Simulation summary

According to r2SCAN+rVV10 with independent particles and HSE06's gap, Ge2P2Se6 in No. 7 (gap: HSE06, wavelength: 589, thickness: 500) has a spread of the onset of absorption between polarisations of 0.12 eV, an absorption coefficient at 589 nm of 0.00 per μm, a limiting solar efficiency of a film 500 nm thick of 13.7 % and an electronic permittivity by independent particles of 8.56.
According to r²SCAN, wurtzite SeZn has a magnetic moment of 0.00 μB/atom.
According to r²SCAN, AgBa2F7 in No. 12 has a formation energy of -3.00 eV/atom.
According to HSE06, O9Pb3TiZr2 in No. 156 has a volume of 13.8 Å³/atom.